Formula & Case & Method & Remark & Minimum Mo–O bond length [Å] & Length of the longest molybdenum–oxygen bond [Å] & Shortest Mo–Mo bond length [Å] & Largest bond length d(Mo–Mo) [Å] & Mo–S bond length to the adsorbate [Å] \\
\hline
p(2×1)-O/Mo(110) (0.5 ML, threefold hollow) & surface Mo atom (bonded to 2 O and 10 Mo, and to S of the adsorbate; 1.1 Å below the adsorbate-free surface's top heavy atom) beside reacted EtSH (split into C2H5S (on Mo) and H (on Mo)), adsorption density 0.89 nm⁻² & r²SCAN+rVV10 & other products may be lower & 2.06 & 2.07 & 2.69 & 3.18 & 2.49 \\